Calculated properties

Q: What does r2SCAN+rVV10 give for CsCo<sub>2</sub>Se<sub>3</sub> (Cmcm)?
A: The formation energy is -0.61 eV per atom.

Task: estimate the r²SCAN result for CaVF7 (P21/m).
Answer: formation energy -3.30 eV per atom

Q: What does r²SCAN give for NaBiWO<sub>4</sub>(SO<sub>4</sub>) (I-4)?
A: The formation energy is -1.89 eV per atom.

Task: estimate the r²SCAN result for CuAuSn<sub>3</sub> (P-1).
Answer: formation energy 0.06 eV per atom

Task: estimate the r²SCAN result for Hf8ON2 (C2/m).
Answer: formation energy -1.26 eV per atom

Task: estimate the r²SCAN result for Ba2InSn (P21/m).
Answer: formation energy -0.73 eV per atom

Task: estimate the r2SCAN+rVV10 result for ordered AuInSe<sub>1.5</sub>S<sub>0.5</sub> (C2).
Answer: formation energy -0.40 eV per atom

Task: estimate the r²SCAN result for PbSbO(PO<sub>4</sub>) (P-1).
Answer: formation energy -1.92 eV per atom

Q: What does r²SCAN give for La<sub>2</sub>YTaO<sub>7</sub> (Cmcm)?
A: The formation energy is -3.60 eV per atom.

Task: estimate the r²SCAN result for Al8Fe2Ce (No. 55).
Answer: formation energy -0.35 eV per atom

Task: estimate the r²SCAN result for HfV<sub>2</sub>Al<sub>4</sub> (I4/mmm).
Answer: formation energy -0.42 eV per atom

Task: estimate the r²SCAN result for CrAu<sub>3</sub> (I4/mmm).
Answer: formation energy -0.09 eV per atom

Q: What does r²SCAN give for Pu<sub>5</sub>Pb<sub>4</sub> (P6<sub>3</sub>/mcm)?
A: The formation energy is -0.48 eV per atom.

Task: estimate the r2SCAN+rVV10 result for ZnBr<sub>2</sub>·2H<sub>2</sub>O (Immm).
Answer: formation energy -1.05 eV per atom
Experiment gives it a formation enthalpy of -923.9 kJ/mol for ZnBr2(H2O)2, or -1.064 eV/atom (298 K).

Q: What does r²SCAN give for La<sub>2</sub>SbO<sub>2</sub> (I4/mmm)?
A: The formation energy is -2.95 eV per atom.

Task: estimate the r²SCAN result for Y<sub>2</sub>Rh<sub>2</sub>Zn (Immm).
Answer: formation energy -0.82 eV per atom

Q: What does r²SCAN give for LaPd<sub>4</sub>Al<sub>8</sub> (I4/mmm)?
A: The formation energy is -0.74 eV per atom.

Q: What does r²SCAN give for MnPd<sub>8</sub>Zn<sub>2</sub> (C2/m)?
A: The formation energy is -0.38 eV per atom.

Q: What does r2SCAN+rVV10 give for Cs<sub>3</sub>GaBi<sub>2</sub> (Ibam)?
A: The formation energy is -0.48 eV per atom.

Q: What does r²SCAN give for Ca3Cu2Sn3 (Cmcm)?
A: The formation energy is -0.55 eV per atom.

Task: estimate the r²SCAN result for Na<sub>3</sub>Ba<sub>2</sub>NpO<sub>6</sub> (C2/m).
Answer: formation energy -2.58 eV per atom

Task: estimate the r²SCAN result for TiPd15Sn4 (P4/mmm).
Answer: formation energy -0.53 eV per atom

Q: What does r2SCAN+rVV10 give for dichromium trisulfide (R-3m)?
A: The formation energy is -0.95 eV per atom.
When Cr2S3 (phase not stated) is measured, the formation enthalpy is -432.3 kJ/mol, or -0.8961 eV/atom (298.15 K).

Q: What does r²SCAN give for weberite Na<sub>2</sub>MgScF<sub>7</sub>?
A: The formation energy is -3.69 eV per atom.

Q: What does r²SCAN give for La<sub>5</sub>In<sub>2</sub> (C2/c)?
A: The formation energy is -0.39 eV per atom.

Q: What does r2SCAN+rVV10 give for C<sub>28</sub>H<sub>20</sub>Fe<sub>2</sub>N<sub>4</sub>O<sub>20</sub>Sr (P-1)?
A: The formation energy is -0.67 eV per atom.

Q: What does r2SCAN+rVV10 give for Cs<sub>2</sub>SrZn<sub>2</sub>S<sub>4</sub> (C2/m)?
A: The formation energy is -1.49 eV per atom.

Q: What does r²SCAN give for Mg<sub>6</sub>Pb<sub>2</sub>Ge (Immm)?
A: The formation energy is -0.22 eV per atom.

Q: What does r2SCAN+rVV10 give for C10H6Cl4CuI2N2 (C2/m)?
A: The formation energy is -0.07 eV per atom.

Q: What does r²SCAN give for TiNbMoPd (P4mm)?
A: The formation energy is -0.30 eV per atom.

Q: What does r²SCAN give for MgZr<sub>2</sub>Cu (P4mm)?
A: The formation energy is -0.07 eV per atom.

Task: estimate the r²SCAN result for MgNb<sub>3</sub>Co<sub>8</sub> (P3m1).
Answer: formation energy -0.04 eV per atom